zinc blende niobium nitride(110) (16.8 Å thick film) was studied in DFT-r2SCAN, where its electronic density of states near the Fermi level (within about 0.2 eV) equals 0.381 states/eV per atom.

Within DFT-PBEsol, hexagonal Ti2Ga(11-20) (P6_3/mmc) (9.0 Å thick film) is found to have an electronic density of states near the Fermi level (within about 0.2 eV) of 1.366 states/eV per atom.

The (110) surface of RuTi (Pm-3m) (12.8 Å film) was studied in DFT-r2SCAN, where its electronic density of states near the Fermi level (within about 0.2 eV) equals 0.552 states/eV per atom.

B20 manganese monosilicide(001) (P2_13) (6.7 Å thick film) was studied in DFT-PBEsol, where its electronic density of states near the Fermi level (within about 0.2 eV) equals 0.607 states/eV per atom, its electron spin polarization in an energy window around EF equals -36.24 % and its largest single-site spin moment (m_max) equals 2.628 μ_B.

trigonal CoNi2Si6(11-20) (P-3m1) (5.6 Å thick film) was studied in DFT-PBEsol (remark: doubtful), where its electronic density of states near the Fermi level (within about 0.2 eV) equals 0.473 states/eV per atom.

monoclinic ordered TiSi0.5Ge0.5(010) (C2/m) (7.3 Å thick film) was studied in r2SCAN+SOC, where its electronic density of states near the Fermi level (within about 0.2 eV) equals 0.679 states/eV per atom.

Within DFT-PBE, the (11-20) surface of NiAs-type SnCu (P63/mmc) (4.1 Å film) is found to have an electronic density of states near the Fermi level (within about 0.2 eV) of 0.533 states/eV per atom.

orthorhombic CsCuCl2Br (Cmcm) was studied in r2SCAN+D3(BJ)-ATM, where its electronic density of states near the Fermi level (within about 0.2 eV) equals 0.595 states/eV per atom, its electron spin polarization in an energy window around EF equals -99.47 % and its largest single-site spin moment (m_max) equals 0.565 μ_B.